Calculated properties

Task: estimate the PBEsol result for P substituting for Si (site 3 of 7) in SnSi7C8 (R3m) (14.3% P).
Answer: theoretical ε(lowest unoccupied) − ε(highest occupied) 0.000 eV

Q: What does DD-r2SCANH give for In substituting for Pb (site 2 of 2) in Pb2ZrTiO6 (R3m) (1 in 8)?
A: The theoretical ε(lowest unoccupied) − ε(highest occupied) is 1.805 eV, the net spin magnetic moment per cell is 1 μ_B and the largest local spin magnetic moment μ_spin is 0.259 μ_B.

Q: What does DD-RSH-CAM give for an In atom occupying a Ge lattice site (In_Ge) in double perovskite MgLa2GeO6 (on 1 of 4 sublattice sites)?
A: The theoretical ε(lowest unoccupied) − ε(highest occupied) is 0.000 eV, the net spin magnetic moment per cell is 1 μ_B and the largest local spin magnetic moment μ_spin is 0.127 μ_B.

Task: estimate the HSE06 result for neutral antisite Sn on the Se sublattice (Sn_Se) (next to 3 Ge and 3 Sn) in Sn3Ge4Se2Te5 (#8) (calculated in a cell of 42 atoms).
Answer: theoretical ε(lowest unoccupied) − ε(highest occupied) 0.000 eV

Task: estimate the revM11 result for S substituting for O (site 5 of 6) in MgZnSnO4 (Cm) (1 in 16).
Answer: theoretical ε(lowest unoccupied) − ε(highest occupied) 6.949 eV

Task: estimate the HSEsol result for a neutral Mo monovacancy (V_Mo) (next to 4 Se and 2 Te) in WMo3Se7Te (#6) (calculated in a cell of 24 atoms).
Answer: theoretical ε(lowest unoccupied) − ε(highest occupied) 0.000 eV

Q: What does HSE06 give for a Zr atom occupying a Ti lattice site (Zr_Ti) in Ti3InN (#221) (with 8.33% zirconium)?
A: The theoretical ε(lowest unoccupied) − ε(highest occupied) is 0.000 eV.

Task: estimate the PBEsol result for Ga8As5Sb3 (Pmm2).
Answer: theoretical ε(lowest unoccupied) − ε(highest occupied) 0.000 eV